DFT results

The Pt_Ti defect in Ti2AlC in P63/mmc was studied in r2SCAN (remark: not checked against measurements), where its solution energy of Pt relative to bulk Pt and bulk Ti equals 1.75 eV. Within PBEsol on r2SCAN geometries, borosilicate glass with four B for every 15 Si, containing one interstitial Ca atom (charge +2, Fermi level at mid-gap, mean over cells' lowest sites) (remark: not checked against measurements; the glass is a bond-switching model) is found to have a solution energy with respect to elemental bulk Ca of -1.43 eV and an E_sol (ref. free Ca atom) of -3.54 eV. The In_Zr defect in ZrB2 in P6/mmm (rich limits set by the pure elements or spontaneous vacancies, ignoring other compounds) was studied in PBEsol on r2SCAN geometries (remark: not checked against measurements; may not be converged with the cell's size), where its defect formation energy of dissolved In, Zr-rich chemical potentials, bulk In reference equals 5.72 eV and its defect formation energy of dissolved In, B-rich chemical potentials, bulk In reference equals 2.48 eV. The W_Al defect in AuAl2 in Fm-3m (rich limits set by the pure elements or spontaneous vacancies, ignoring other compounds) was studied in r2SCAN (remark: not checked against measurements), where its defect formation energy of dissolved W, Au-rich chemical potentials, bulk W reference equals 2.58 eV and its defect formation energy of dissolved W, Al-rich chemical potentials, bulk W reference equals 3.30 eV. The Au_C defect in Mo2C in Pbcn (rich limits set by the pure elements or spontaneous vacancies, ignoring other compounds) was studied in PBEsol on r2SCAN geometries (remark: not checked against measurements), where its defect formation energy of dissolved Au, Mo-rich chemical potentials, bulk Au reference equals 6.30 eV and its defect formation energy of dissolved Au, C-rich chemical potentials, bulk Au reference equals 6.91 eV. Cd on Os's site in OsAl in Pm-3m (rich limits set by the pure elements or spontaneous vacancies, ignoring other compounds) was studied in optB86b-vdW on r2SCAN geometries (remark: not checked against measurements), where its defect formation energy of dissolved Cd, Os-rich chemical potentials, bulk Cd reference equals 1.05 eV and its defect formation energy of dissolved Cd, Al-rich chemical potentials, bulk Cd reference equals 0.31 eV. The Os_Si defect in RhSi in Pnma was studied in PBEsol on r2SCAN geometries (remark: not checked against measurements), where its solution energy of Os relative to bulk Os and bulk Si equals 4.67 eV. The Mn_Si defect in MoSi2 in I4/mmm was studied in r2SCAN (remark: not checked against measurements; may not be converged with the cell's size), where its solution energy of Mn relative to bulk Mn and bulk Si equals 1.31 eV.